Simulation summary

Task: estimate the HISS result for interstitial molecular O2 in low-density amorphous InGaZnO4 (ρ = 5.24 g/cm³) (site bordering a void, geometry at charge 0: spin-triplet O2, both O atoms without metal bonds) (remark: a learned potential made the glass; not checked against measurements, and a related check on crystals missed; one site in one model; includes a lasting rearrangement of the glass).
Answer: transition level below conduction band (0/-2) 0.67 eV, transition level below conduction band (0/-1) 0.89 eV and transition level below conduction band (-1/-2) 0.46 eV

Q: What does DD-PBE0 give for a substitutional nitrogen impurity (N_O) in amorphous In-Ga-Zn-O of composition In:Ga:Zn = 1:4:1 (at the oxygen site bound to gallium at 1.83 and 1.87 Å and to indium at 2.25 Å before defect formation) (remark: a learned potential made the glass; not checked against measurements, and a related check on crystals missed; a single hole may be bound too weakly; one site in one model)?
A: The transition level below conduction band (+1/0) is 2.18 eV, the transition level below conduction band (0/-1) is 1.28 eV, the transition level above valence band (+1/0) is 2.16 eV and the transition level above valence band (0/-1) is 3.07 eV.

Task: estimate the DD-PBE0 result for V_O in amorphous In-Ga-Zn-O (In:Ga:Zn = 1:3:2 at. ratio) (simulation cell of 168 atoms, sample ID 6) (remark: a learned potential made the glass; not checked against measurements).
Answer: transition level below conduction band (+2/0, between each charge's most stable site) 0.56 eV

Q: What does r²SCAN give for N on O's site in amorphous In-Ga-Zn oxide (In:Ga:Zn = 4:2:3) (at an O site originally bonded to Ga at 1.80 Å, Zn at 1.89 Å, In at 2.14 Å) (remark: a learned potential made the glass; not checked against measurements, and a related check on crystals missed; the RPA puts such levels lower in energy; one site in one model)?
A: The transition level below conduction band (+1/-1) is 0.68 eV.

Task: estimate the HSE06 (relaxed in HSE06) result for O interstitial in amorphous In-Ga-Zn-O (In:Ga:Zn = 5:1:6) (at a site where it rests at charge 0 as a peroxide ion, with O bonded to Ga at 1.88 Å, In at 2.37 Å, and O bonded to Zn at 2.01 Å, Zn at 2.12 Å, In at 2.36 Å) (remark: a learned potential made the glass; not checked against measurements, and a related check on crystals missed; one site in one model; includes a lasting rearrangement of the glass).
Answer: transition level below conduction band (0/-1) 1.07 eV, transition level below conduction band (-1/-2) 0.82 eV, transition level above valence band (0/-2) 1.27 eV, transition level above valence band (0/-1) 1.14 eV and transition level above valence band (-1/-2) 1.39 eV

Task: estimate the HSE06 (relaxed in HSE06) result for O interstitial in amorphous In-Ga-Zn-O (In:Ga:Zn = 2:3:1) (site forming a peroxide in charge state 0, one O bonded to two In (2.13 and 2.19 Å), the other to Ga (2.00 Å) and Zn (2.01 Å)) (remark: a learned potential made the glass; not checked against measurements, and a related check on crystals missed; the RPA puts such levels lower in energy; one site in one model).
Answer: transition level below conduction band (0/-2) 0.86 eV

Q: What does HISS give for a substitutional nitrogen impurity (N_O) in amorphous In-Ga-Zn-O of composition In:Ga:Zn = 2:1:2 (O site with d(O–Zn) = 1.98 Å and d(O–In) = 2.08, 2.09 Å in the defect-free cell) (remark: a learned potential made the glass; not checked against measurements, and a related check on crystals missed; one site in one model)?
A: The transition level below conduction band (+1/-1) is 1.14 eV and the transition level above valence band (+1/-1) is 2.00 eV.

Task: estimate the HSE06 (relaxed in HSE06) result for a substitutional chlorine impurity (Cl_O) in amorphous In-Ga-Zn-O of composition In:Ga:Zn = 3:2:1 (nearest neighbors of the original O atom: Ga (1.89 Å), Zn (1.94 Å), In (2.18 Å), In (2.49 Å)) (remark: a learned potential made the glass; not checked against measurements; one site in one model).
Answer: transition level below conduction band (+1/-1) -1.25 eV

Q: What does dielectric-dependent range-separated hybrid r2SCAN give for Sb_BV_N in an unsupported honeycomb BN monolayer (h-BN) (remark: the conduction band edge is a weakly bound state; such values missed their lab check)?
A: The transition level below conduction band (+1/0) is 4.97 eV and the transition level below conduction band (0/-1) is 2.76 eV.

Q: What does HSE06 (relaxed in HSE06) give for O_i in a-In2O3 (site that at defect charge 0 hosts a peroxo group, with three O–In bonds of 2.23, 2.31 and 2.49 Å from one O and two of 2.16 and 2.43 Å from the other) (remark: a learned potential made the glass; not checked against measurements, and a related check on crystals missed; the RPA puts such levels lower in energy; one site in one model)?
A: The transition level below conduction band (0/-2) is 0.48 eV.

Q: What does HSE06 give for substitutional N on the O site in amorphous Ga-Zn-O (Ga:Zn = 5:1) (3-fold O site, pre-defect bonds to Ga of 1.79/1.88/1.91 Å) (remark: a learned potential made the glass; not checked against measurements, and a related check on crystals missed; a single hole may be bound too weakly; one site in one model)?
A: The transition level below conduction band (+1/0) is 1.88 eV, the transition level below conduction band (0/-1) is 1.82 eV, the transition level above valence band (+1/0) is 1.45 eV and the transition level above valence band (0/-1) is 1.51 eV.

Q: What does DD-PBE0 give for V_O in amorphous In-Ga-Zn-O (In:Ga:Zn = 1:2:1 at. ratio) (simulation cell of 171 atoms, sample ID 1) (remark: a learned potential made the glass; not checked against measurements)?
A: The transition level below conduction band (+2/0, between each charge's most stable site) is 0.27 eV.

Task: estimate the HSE06 result for interstitial O in amorphous In-Zn oxide (In:Zn = 5:1) (at a site where it rests at charge 0 as a peroxide ion, with O bonded to In at 2.11 Å, In at 2.27 Å, and O bonded to Zn at 2.15 Å, In at 2.23 Å, In at 2.23 Å) (remark: a learned potential made the glass; not checked against measurements, and a related check on crystals missed; the RPA puts such levels lower in energy; one site in one model).
Answer: transition level below conduction band (0/-2) 0.29 eV

Q: What does HSE06 (relaxed in HSE06) give for a substitutional nitrogen impurity (N_O) in amorphous In-Ga-Zn-O of composition In:Ga:Zn = 2:1:1 (at the oxygen site bound to gallium at 1.83 and 1.88 Å and to indium at 2.12 Å before defect formation) (remark: a learned potential made the glass; not checked against measurements, and a related check on crystals missed; the RPA puts such levels lower in energy; one site in one model)?
A: The transition level below conduction band (+1/-1) is 0.71 eV.

Q: What does HSE06 give for a substitutional nitrogen impurity (N_O) in amorphous In-Ga-Zn-O of composition In:Ga:Zn = 4:1:1 (site-averaged) (remark: a learned potential made the glass; not checked against measurements, and a related check on crystals missed; a single hole may be bound too weakly)?
A: The transition level below conduction band (+1/0) is 0.52 eV, the transition level below conduction band (0/-1) is 0.41 eV, the transition level above valence band (+1/0) is 1.69 eV and the transition level above valence band (0/-1) is 1.81 eV.

Task: estimate the HSE06 result for H interstitial in amorphous In-Ga-Zn-O (In:Ga:Zn = 1:3:6) (simulation cell of 154 atoms, sample ID 1) (remark: a learned potential made the glass; not checked against measurements; the RPA puts such levels lower in energy).
Answer: transition level below conduction band (+1/-1, between each charge's most stable site, counting only the hydride at -1) -0.35 eV and transition level below conduction band (+1/-1, between each charge's most stable site) -0.20 eV